Computed values

With r²SCAN + SOC, we obtain for CrLuO6Po (P-31c, No. 163) an orbital moments (spins along [0.21 0 1], Cr) of -0.028 μB.
Calculations on La_{Ba} in Ba2Na2O2S4U (P-1, No. 2) (at the chemical potential limit most favorable to the defect) with r²SCAN with HSE06 band edges (remark: further charges may be stable) yield a formation energy with Fermi level in mid gap of 0.17 eV.
With r²SCAN, we obtain for cupric selenate (CuSeO4) (P-1, No. 2) a rms displacement along one axis at 298 K (Cu) of 0.110 Å, a rms displacement along one axis at 298 K (Se) of 0.098 Å and a rms displacement along one axis at 298 K (O) of 0.130 Å.
With r²SCAN, we obtain for CoFe4Ge2 (R-3m, No. 166) a width of hyperbolic range of 0.00 eV.
Calculations on P63/mmc Na3P(0001) on R-3m TlBiS2(0001) with r²SCAN+rVV10 with HSE06 band edges (remark: this method missed its lab check) yield a conduction offset (film less substrate) of 1.19 eV.
Calculations on Co5Si (P4/mmm, No. 123) with r²SCAN + SOC yield an orbital moments (spins along c, Si) of -0.002 μB and an orbital moments (spins along a, Si) of -0.003 μB.
With r²SCAN+rVV10, we obtain for Cl6Cs2HgNp (Pmmn, No. 59) a quadrupole coupling size (Hg) of 36.6 MHz and a highest NQR line (Hg) of 20.6 MHz.
With r²SCAN + SOC, we obtain for GaIrV2 (Immm, No. 71) a magnetic anisotropy constant of 2.42 MJ/m³ and a magnetic anisotropy energy of 0.41 meV per magnetic atom.